Simulation summary

Compound; Symmetry; Case; Functional; Result
Ni1 Pd5 Pt2; I4/mmm; -; r2SCAN meta-GGA; magnetic moment 0.43 Bohr magnetons per atom
Mo1 O12 Tl2 U3; C2/m; -; r²SCAN+U; "mean atoms-in-molecules (AIM) basin volume for Tl 36.3 Å3; mean atoms-in-molecules (AIM) basin volume for U 14.4 Å3; mean atoms-in-molecules (AIM) basin volume for Mo 10.5 Å3; mean atoms-in-molecules (AIM) basin volume for O 16.1 Å3"
EuSiF6; R-3m; -; r2SCAN meta-GGA; "E above hull 0.0 meV atom⁻¹; cohesive energy (E_coh) 5.26 eV atom⁻¹; density ρ 5.21 g/cm^3"
Hf4CoRh3; I4/mmm; -; r2SCAN meta-GGA; "Hf 5d projected DOS at the Fermi level (states/eV per Hf atom) 0.64; Co 3d projected DOS at the Fermi level (states/eV per Co atom) 0.25; Rh 4d projected DOS at the Fermi level (states/eV per Rh atom) 0.65"
C1 Ta1 W1; P3m1; -; r2SCAN meta-GGA; "V_zz at the C nucleus -0.13 ×10²¹ V/m²; carbon electric field gradient (EFG) asymmetry parameter 0.00"
Pd1 Pu2 Rb1 S4; Cmcm; -; r2SCAN meta-GGA; average volume per atom 24.6 A^3/atom
HfCuGaAl; Pmmm; -; r2SCAN meta-GGA; K_0 127 GPa
CsCePo2; R-3m; -; r²SCAN+rVV10; "nearest-neighbour bond length d(Ce–Po) 3.29 angstrom; nearest-neighbour bond length d(Cs–Po) 3.87 angstrom"
Sr2NiAs3; Fmmm; -; r2SCAN meta-GGA; "Drude plasma energy ħΩ_p 2.74 eV; rms band velocity at the Fermi level 3.84 ×10⁵ m/s; electrical resistivity times electron MFP 28.3 ×10⁻¹⁶ Ω m²; ω_p,min 1.19 eV; maximum plasma frequency 4.13 eV; product of resistivity and electron mean free path along the most favourable axis 13.8 ×10⁻¹⁶ Ω m²"
H1 Lu1 Pb1; P-6m2; -; r2SCAN meta-GGA; "unscreened free-carrier plasma energy ħω_p 5.50 eV; lowest bare plasma energy over all polarisations 2.56 eV; lowest volume plasmon energy E_p 9.28 eV; onset of interband transitions 1.14 eV; solar absorptivity of the opaque material 46 %; T_vis of a 10 nm film 22 %"
C9H14BrNO; Cc; -; r²SCAN+rVV10; E(VB) − E(VB−1) 0.00 eV
Pd1 S12 Ti6; C2/m; -; r2SCAN meta-GGA; "nearest-neighbour bond length d(Ti–S) 2.39 angstrom; nearest-neighbour bond length d(Pd–S) 2.50 angstrom"
Np3 Pa1 Rb4 S8; R-3m; -; r²SCAN+rVV10; "electron occupation of the 5f subshell per neptunium atom 4.2; occupied Np 5f band center relative to the Fermi level -1.27 eV; electron occupation of the 3p subshell per sulfur atom 4.7; occupied S 3p band center relative to the Fermi level -4.01 eV"
Sr5InAl2; I4/mcm; -; r2SCAN meta-GGA; "C11 34.8 GPa; C12 22.2 GPa; C13 17.3 GPa; C33 35.6 GPa; C44 17.4 GPa; C66 21.1 GPa"
Mg1 Pd6 Sb1; P4/mmm; Sb-121 Mossbauer data; r2SCAN meta-GGA; "δ(Sb) relative to InSb 0.44 mm/s; eQV_zz(Sb) -0.31 mm/s; V_zz at the Sb nucleus 0.70 ×10²¹ V/m²; antimony electric field gradient (EFG) asymmetry parameter 0.00"
Hf3MoB4; Pm; -; r2SCAN meta-GGA; "absorption cross section per unit volume of a small sphere in water from 400 to 700 nm 12 μm²/μm³; absorption cross section per unit volume of a small sphere in water from 700 to 1350 nm 5.4 μm²/μm³"